First-principles data

compound, space group, system, theory, remark, ΔE_f [eV]
Ti4Nb4Si5Ge3, "Pm, #6", "neutral Ge vacancy defect (Vac_{Ge}) (site 2 of 3), supercell size: 32 atoms, reference: pure elements", r2SCAN, -, 2.11
TaIr7, "Fm-3m, #225", "neutral Ir vacancy defect (Vac_{Ir}) (next to 10 Ir and 2 Ta), 32-atom simulation cell, Ta-rich chemical potentials", OFR2, doubtful: it includes the strain energy of another functional's geometry, 1.99
Hf2Ta3NbC6, "P-1, #2", "neutral Ta-on-Hf antisite (Ta_{Hf}), supercell size: 24 atoms, reference: pure elements", LDA, doubtful: it includes the strain energy of another functional's geometry, 1.06
YNi2B2C, "I4/mmm, #139", "neutral C vacancy defect (Vac_{C}), supercell size: 30 atoms, reference: pure elements", r2SCAN, -, 0.85
Sc4AuGa3, "P4/mmm, #123", "neutral Sc-on-Ga antisite (Sc_{Ga}) (site 1 of 2), supercell size: 32 atoms, reference: pure elements", OFR2, doubtful: it includes the strain energy of another functional's geometry, 1.05
Cd2HgZnS4, "P1, #1", "neutral Zn vacancy defect (Vac_{Zn}), supercell size: 32 atoms, reference: pure elements", SevenNet-l3i5 (machine-learned potential), -, 3.05
Ta5NbW6, "Immm, #71", "neutral W vacancy defect (Vac_{W}) (next to 1 Nb and 7 Ta), supercell size: 24 atoms, reference: pure elements", OFR2, doubtful: it includes the strain energy of another functional's geometry, 3.34
Ba4Sb3, "I-43d, #220", "neutral Ba vacancy defect (Vac_{Ba}), 28-atom simulation cell, Ba-rich chemical potentials", optB88-vdW, doubtful: it includes the strain energy of another functional's geometry, 3.66
YMn2Ga2C, "P4/mmm, #123", "neutral C vacancy defect (Vac_{C}), supercell size: 24 atoms, reference: pure elements", r2SCAN, -, 0.47
Ba3ScBi2O9, "P-3m1, #164", "neutral Ba vacancy defect (Vac_{Ba}) (site 2 of 2), supercell size: 30 atoms, reference: pure elements", PBEsol, -, 7.28
AgCu3In, "P-1, #2", "neutral Cu vacancy defect (Vac_{Cu}) (site 1 of 4), supercell size: 30 atoms, reference: pure elements", HSE06, doubtful: it includes the strain energy of another functional's geometry, 0.60
GaAlSe3, -, "neutral Se vacancy defect (Vac_{Se}) (next to 2 Al and 1 Ga) in a sheet, supercell size: 60 atoms, reference: pure elements", PBEsol, -, 2.37
Cu6Zn6In, "C2/m, #12", "neutral Cu vacancy defect (Vac_{Cu}) (site 2 of 2), supercell size: 26 atoms, reference: pure elements", MACE-MPA-0 (machine-learned potential), -, 0.76
Ti3C2O, "C2/m, #12", "neutral Ti vacancy defect (Vac_{Ti}) (site 1 of 2), supercell size: 36 atoms, reference: pure elements", MACE-MPA-0 (machine-learned potential), -, 4.93
Ba2Al3, "P-1, #2", "neutral Al vacancy defect (Vac_{Al}) (site 1 of 2), 30-atom simulation cell, Ba-rich chemical potentials", PET-MAD-S 1.6 (machine-learned potential), -, 0.61
PbAl2ZrO6, "R3, #146", "neutral Zr-on-Pb antisite (Zr_{Pb}), supercell size: 70 atoms, reference: pure elements", LDA, doubtful: it includes the strain energy of another functional's geometry, -0.98
Sr3Mn2O7, I4/mmm, "neutral Sr vacancy (9-fold site), 48-atom cell, from the pure elements", PBEsol, not the ground state, 7.29
Pb6Sn2Se7Te, Pm, "neutral Sn interstitial, 32-atom cell, from the pure elements", r2SCAN, -, 2.16
SmC3O6H3, "R3m, #160", "neutral native O interstitial (O_{i}), supercell size: 26 atoms, reference: pure elements", PBEsol, -, -2.26
HgGa2S2Se2, "C2, #5", "neutral interstitial Li (Li_{i}), supercell size: 35 atoms, reference: pure elements", PET-OMat-S (machine-learned potential), -, -1.76
Co3Pt5, "Cmmm, #65", "neutral Pt vacancy defect (Vac_{Pt}) (site 3 of 3), 32-atom simulation cell, Co-rich chemical potentials", OFR2, doubtful: it includes the strain energy of another functional's geometry, 1.94
Ti8Sn, "I4/mmm, #139", "neutral interstitial C (C_{i}), 27-atom simulation cell, Sn-rich chemical potentials", PET-OMAD-S (machine-learned potential), -, -1.53
In3Ga4As2Sb5, "P1, #1", "neutral Sb vacancy defect (Vac_{Sb}) (site 4 of 5), supercell size: 28 atoms, reference: pure elements", SevenNet-l3i5 (machine-learned potential), -, 1.69
PbSi2C3, "P3m1, #156", "neutral C vacancy defect (Vac_{C}) (site 3 of 6), supercell size: 36 atoms, reference: pure elements", PET-OMat-S (machine-learned potential), -, -1.86
Fe4Co3Ni, "R-3m, #166", "neutral Ni vacancy defect (Vac_{Ni}), supercell size: 32 atoms, reference: pure elements", MACE-MPA-0 (machine-learned potential), -, 1.48
LaCoN3, "P-1, #2", "neutral N vacancy defect (Vac_{N}) (4-fold site), supercell size: 30 atoms, reference: pure elements", r2SCAN+rVV10, doubtful, 1.49
Ta2Nb2MoP5, "P-6m2, #187", "neutral native Mo interstitial (Mo_{i}), supercell size: 30 atoms, reference: pure elements", SevenNet-l3i5 (machine-learned potential), -, 5.65
La3GaO, "P4/mmm, #123", "neutral interstitial H (H_{i}), supercell size: 25 atoms, reference: pure elements", r2SCAN, -, -0.61
Sc4RuZn, "P4/mmm, #123", "neutral Zn-on-Ru antisite (Zn_{Ru}), supercell size: 24 atoms, reference: pure elements", SevenNet-l3i5 (machine-learned potential), -, 0.83
Sn2GeSiO8, "P2/m, #10", "neutral Si vacancy defect (Vac_{Si}), supercell size: 48 atoms, reference: pure elements", PBEsol, -, 13.07
HfZr2Pt4Sb4, I-42m, "neutral Zr vacancy, 33-atom cell, from the pure elements", HSE06, doubtful: it includes the strain energy of another functional's geometry, 5.01
TaNb5As3P3, Imm2, "neutral P vacancy (site 1 of 3), 48-atom cell, from the pure elements", HSE06, doubtful: it includes the strain energy of another functional's geometry, 4.80